Computed values

DFT (r2SCAN) gives Er4RhIn (space group F-43m) an ε″ (interband, 0.5 eV) of 89, an ε″ (interband, 0.75 eV) of 45, an ε″ (interband, 1 eV) of 37, an ε″ (interband, 1.25 eV) of 33, an ε″ (interband, 1.5 eV) of 26 and an ε″ (interband, 2 eV) of 14.
DFT (r2SCAN) predicts that Mg3Hf2NbN6 (space group C2/m) has an ε″ (interband, 3 eV) of 6.7 and an ε″ (interband, 5 eV) of 4.5.
r²SCAN+rVV10 predicts that Ba2Ag3AuBi4 (space group P-4m2) has an ε″ (interband, 3 eV) of 13 and an ε″ (interband, 5 eV) of 6.4.
DFT (r2SCAN) gives TbCo2B2 (space group I4/mmm) an ε″ (interband, 0.5 eV) of 19, an ε″ (interband, 0.75 eV) of 19, an ε″ (interband, 1 eV) of 30, an ε″ (interband, 1.25 eV) of 26, an ε″ (interband, 1.5 eV) of 18 and an ε″ (interband, 2 eV) of 16.
DFT (r2SCAN) predicts that La4RuCu3 (space group P4/mmm) has an ε″ (interband, 0.5 eV) of 80, an ε″ (interband, 0.75 eV) of 56, an ε″ (interband, 1 eV) of 28, an ε″ (interband, 1.25 eV) of 16, an ε″ (interband, 1.5 eV) of 14 and an ε″ (interband, 2 eV) of 19.
r²SCAN+rVV10 predicts that TlPdTe (space group C2/m) has an ε″ (interband, 0.5 eV) of 2.7, an ε″ (interband, 0.75 eV) of 7.1, an ε″ (interband, 1 eV) of 19, an ε″ (interband, 1.25 eV) of 23, an ε″ (interband, 1.5 eV) of 21 and an ε″ (interband, 2 eV) of 19.
DFT (r2SCAN) predicts that La3Rh7P2 (space group Cmmm) has an ε″ (interband, 3 eV) of 13 and an ε″ (interband, 5 eV) of 8.4.
DFT (r2SCAN) gives YFeC (space group Imma) an ε″ (interband, 3 eV) of 10 and an ε″ (interband, 5 eV) of 7.6.
DFT (r2SCAN) predicts that YIn5 (space group Cmmm) has an ε″ (interband, 0.5 eV) of 127, an ε″ (interband, 0.75 eV) of 100, an ε″ (interband, 1 eV) of 66, an ε″ (interband, 1.25 eV) of 56, an ε″ (interband, 1.5 eV) of 48 and an ε″ (interband, 2 eV) of 29.
DFT (r2SCAN) gives Dy4RhCd (space group F-43m) an ε″ (interband, 3 eV) of 13 and an ε″ (interband, 5 eV) of 5.7.
DFT (r2SCAN) gives Au2ZnAl (space group Cm) an ε″ (interband, 0.5 eV) of 40, an ε″ (interband, 0.75 eV) of 53, an ε″ (interband, 1 eV) of 39, an ε″ (interband, 1.25 eV) of 39, an ε″ (interband, 1.5 eV) of 39 and an ε″ (interband, 2 eV) of 16.
DFT (r2SCAN) predicts that Ag2AsS2 (space group C2/m) has an ε″ (interband, 3 eV) of 5.7 and an ε″ (interband, 5 eV) of 5.8.
DFT (r2SCAN) predicts that La2Cu3Si3 (space group Amm2) has an ε″ (interband, 0.5 eV) of 28, an ε″ (interband, 0.75 eV) of 31, an ε″ (interband, 1 eV) of 30, an ε″ (interband, 1.25 eV) of 24, an ε″ (interband, 1.5 eV) of 18 and an ε″ (interband, 2 eV) of 15.
DFT (r2SCAN) gives V3Rh (space group Cmcm) an ε″ (interband, 0.5 eV) of 98, an ε″ (interband, 0.75 eV) of 95, an ε″ (interband, 1 eV) of 88, an ε″ (interband, 1.25 eV) of 64, an ε″ (interband, 1.5 eV) of 52 and an ε″ (interband, 2 eV) of 31.
r²SCAN+rVV10 gives HgBi2 (space group C2/c) an ε″ (interband, 0.5 eV) of 87, an ε″ (interband, 0.75 eV) of 33, an ε″ (interband, 1 eV) of 20, an ε″ (interband, 1.25 eV) of 11, an ε″ (interband, 1.5 eV) of 17 and an ε″ (interband, 2 eV) of 8.5.
DFT (r2SCAN) predicts that TaFe4Ga (space group F-43m) has an ε″ (interband, 0.5 eV) of 68, an ε″ (interband, 0.75 eV) of 60, an ε″ (interband, 1 eV) of 43, an ε″ (interband, 1.25 eV) of 33, an ε″ (interband, 1.5 eV) of 36 and an ε″ (interband, 2 eV) of 22.
DFT (r2SCAN) predicts that La2Mg4CuAu (space group Amm2) has an ε″ (interband, 0.5 eV) of 58, an ε″ (interband, 0.75 eV) of 46, an ε″ (interband, 1 eV) of 31, an ε″ (interband, 1.25 eV) of 30, an ε″ (interband, 1.5 eV) of 33 and an ε″ (interband, 2 eV) of 22.
DFT (r2SCAN) gives PtCuAl (space group C2/m) an ε″ (interband, 0.5 eV) of 50, an ε″ (interband, 0.75 eV) of 40, an ε″ (interband, 1 eV) of 28, an ε″ (interband, 1.25 eV) of 19, an ε″ (interband, 1.5 eV) of 15 and an ε″ (interband, 2 eV) of 9.3.
r²SCAN+rVV10 predicts that Pd2SbTe2 (space group P6_3/mmc) has an ε″ (interband, 3 eV) of 9.6 and an ε″ (interband, 5 eV) of 4.5.
r²SCAN+rVV10 gives La4Sb2N2Se (space group C2/m) an ε″ (interband, 3 eV) of 8.9 and an ε″ (interband, 5 eV) of 7.7.
DFT (r2SCAN) gives Sc5Ni2Ir (space group I4/mcm) an ε″ (interband, 0.5 eV) of 74, an ε″ (interband, 0.75 eV) of 48, an ε″ (interband, 1 eV) of 36, an ε″ (interband, 1.25 eV) of 27, an ε″ (interband, 1.5 eV) of 20 and an ε″ (interband, 2 eV) of 17.
DFT (r2SCAN) gives YMgIr (space group P-62m) an ε″ (interband, 0.5 eV) of 34, an ε″ (interband, 0.75 eV) of 42, an ε″ (interband, 1 eV) of 37, an ε″ (interband, 1.25 eV) of 39, an ε″ (interband, 1.5 eV) of 32 and an ε″ (interband, 2 eV) of 23.
DFT (r2SCAN) gives Y3RhPt2Zn3 (space group P-62m) an ε″ (interband, 0.5 eV) of 105, an ε″ (interband, 0.75 eV) of 58, an ε″ (interband, 1 eV) of 31, an ε″ (interband, 1.25 eV) of 28, an ε″ (interband, 1.5 eV) of 24 and an ε″ (interband, 2 eV) of 12.
DFT (r2SCAN) gives Y2NiAl8 (space group P4/mmm) an ε″ (interband, 3 eV) of 20 and an ε″ (interband, 5 eV) of 8.5.
DFT (r2SCAN) predicts that Y2AgGe2 (space group P4/mbm) has an ε″ (interband, 0.5 eV) of 32, an ε″ (interband, 0.75 eV) of 26, an ε″ (interband, 1 eV) of 16, an ε″ (interband, 1.25 eV) of 16, an ε″ (interband, 1.5 eV) of 14 and an ε″ (interband, 2 eV) of 13.
DFT (r2SCAN) predicts that Nb6PtSb (space group Pm-3) has an ε″ (interband, 3 eV) of 19 and an ε″ (interband, 5 eV) of 10.
DFT (r2SCAN) predicts that Nb4SiSb2 (space group I4/mcm) has an ε″ (interband, 3 eV) of 17 and an ε″ (interband, 5 eV) of 12.
DFT (r2SCAN) gives AuSn (space group Fddd) an ε″ (interband, 0.5 eV) of 110, an ε″ (interband, 0.75 eV) of 57, an ε″ (interband, 1 eV) of 39, an ε″ (interband, 1.25 eV) of 29, an ε″ (interband, 1.5 eV) of 23 and an ε″ (interband, 2 eV) of 20.
DFT (r2SCAN) predicts that Sc2Ni2Pt (space group P4/mbm) has an ε″ (interband, 0.5 eV) of 82, an ε″ (interband, 0.75 eV) of 40, an ε″ (interband, 1 eV) of 34, an ε″ (interband, 1.25 eV) of 31, an ε″ (interband, 1.5 eV) of 29 and an ε″ (interband, 2 eV) of 21.
DFT (r2SCAN) predicts that ErSnGe (space group Cmcm) has an ε″ (interband, 0.5 eV) of 56, an ε″ (interband, 0.75 eV) of 42, an ε″ (interband, 1 eV) of 26, an ε″ (interband, 1.25 eV) of 22, an ε″ (interband, 1.5 eV) of 21 and an ε″ (interband, 2 eV) of 17.
DFT (r2SCAN) gives Sc3Ru2Zn (space group P-3m1) an ε″ (interband, 0.5 eV) of 97, an ε″ (interband, 0.75 eV) of 60, an ε″ (interband, 1 eV) of 45, an ε″ (interband, 1.25 eV) of 24, an ε″ (interband, 1.5 eV) of 17 and an ε″ (interband, 2 eV) of 15.
DFT (r2SCAN) gives TaGa2Al (space group I-4m2) an ε″ (interband, 3 eV) of 30 and an ε″ (interband, 5 eV) of 18.